Within GGA-PBEsol, rhombohedral ScNiPd3In [R3m] (at the lattice parameters of GdNiPd3In) is found to have a density of states within about 0.2 eV of the Fermi level of 0.660 states/eV per atom. Within optB88-vdW, CuGe4Se3Te2 [I4mm] is found to have a density of states within about 0.2 eV of the Fermi level of 0.495 states/eV per atom.